First-principles data

Within MACE-MPA-0 (machine-learned potential), a neutral Sn interstitial in La12AlSn3 (space group P4/mmm) (32-atom cell, from the pure elements) is found to have a formation energy E_f of 1.01 eV.
Within hybrid DFT (HSE06), the (100) surface of CeRuSi3 (space group I4mm) (10.4 Å film) is found to have an average DOS within approximately ±0.2 eV of the Fermi level of 0.401 states/eV per atom.
In the lab, Ga0.6Al0.4As (alloy, F-43m) shows a band gap of 1.92 eV (film, 296 K, band-edge photoluminescence peak energy, composition by AES). An In-on-Ga substitution (site 2 of 2) in ordered Ga0.6Al0.4As (space group Cm) (1 in every 9 substituted) was studied in GW (G0W0@PBEsol), where its calculated largest Eg near the Fermi energy equals 1.675 eV and its calculated E_LUMO − E_HOMO equals 1.675 eV.
Within DFT (PBEsol), Pt3AuZn4 (110) (space group P4/mmm) (thickness t = 10.1 Å) is found to have a vacuum work function of 4.85 eV.
Within SevenNet-l3i5 (machine-learned potential), CrMoPt2Ni12 (space group Cmmm) is found to have a V/N of 11.7 Å³/atom.
CaBiO2Cl (space group P2_1/m) was studied in MACE-MPA-0 (machine-learned potential), where its heat of formation equals -2.19 eV per atom.
Sr2NiO3Cl (100) (space group P4/nmm) (thickness t = 9.5 Å) was studied in DFT (r2SCAN), where its average nearest-neighbor distance equals 2.230 Å, its film thickness (nucleus to nucleus) equals 8.124 Å and its smallest interatomic separation equals 1.782 Å.
Within hybrid DFT (HSE06), the (11-20) surface of CsLuTe2 (space group P63/mmc) (4.4 Å film) is found to have a calculated VBM–CBM gap of 2.96 eV.
CeOs2Si2 (space group I4/mmm) was studied in DFT (r2SCAN), where its heat of formation equals -0.78 eV per atom.
Within DFT (r2SCAN), Si6C5Ge (space group Pm) is found to have a lattice constant a of 5.616 Å, a unit-cell parameter b of 3.159 Å and a lattice parameter c of 7.941 Å.
A neutral S vacancy (next to 1 Hf, 1 Sn and 1 Zr) in ordered Hf0.5Zr0.5SnS4 (space group C2/m) (24 atoms per supercell) was studied in AM05, where its calculated E_LUMO − E_HOMO equals 0.000 eV.
Ca2Pd2Bi (100) (space group P4/mbm) (thickness t = 11.6 Å) was studied in DFT (r2SCAN), where its γ_surf equals 0.83 J/m2.
Within vdW-DF3-opt1, the (100) surface of Ta2AuAl (space group I4/mmm) (7.8 Å film) is found to have an average DOS within approximately ±0.2 eV of the Fermi level of 0.705 states/eV per atom.
Within TM, a sheet of NbOBr2 (space group P-1) (1 layer) is found to have a conduction band minimum below the vacuum level of 4.80 eV.
Within r²SCAN+SOC, a Ga-on-Ge substitution in La4Ge2As (space group I-42d) (1 in every 8 substituted) is found to have an average DOS within approximately ±0.4 eV of the Fermi level of 0.692 states/eV per atom.
Within vdW-DF, a neutral Mg vacancy (site 2 of 2) in Mg3Zn4O7 (space group C2) (28 atoms per supercell) is found to have a net magnetic moment of the simulation cell (spin only) of 2 μB and a highest spin moment of any atom of 0.396 μB.
Pt3Pd2 (space group I4/mmm) was studied in DFT (r2SCAN), where its average DOS within approximately ±0.2 eV of the Fermi level equals 1.796 states/eV per atom.
Within DFT (PBEsol), LaNi4In6 (space group I-42m) is found to have an incompressibility of 98 GPa.
Ti3MoCo2SiGe2 (space group Pm) was studied in r²SCAN+rVV10, where its heat of formation equals -0.60 eV per atom.
Within optB86b-vdW, Pb substituting for Bi (site 1 of 2) in SiBi4Te7 (space group P-3m1) (1 in 16) is found to have a calculated largest Eg near the Fermi energy of 0.457 eV and a calculated E_LUMO − E_HOMO of 0.000 eV.
HfVGe (001) (space group P4/nmm) (thickness t = 7.2 Å) was studied in WC, where its average DOS within approximately ±0.2 eV of the Fermi level equals 1.407 states/eV per atom.
β-H2CoO2 was studied in DFT (LDA), where its average DOS within approximately ±0.2 eV of the Fermi level equals 0.897 states/eV per atom, its electron spin polarization in an energy window around EF equals -99.99 % and its highest spin moment of any atom equals 2.527 μB.
A neutral Zn vacancy in TiNbZn2 (space group P4/mmm) (32-atom cell, from the pure elements) was studied in DFT (PBEsol), where its formation energy E_f equals 2.52 eV.
Within hybrid DFT (HSE06), a Ta-on-Zr substitution in Cs2ZrO3 (cesium metazirconate) (space group Cmcm) (1 in every 6 substituted) is found to have a substitution energy of 2.76 eV.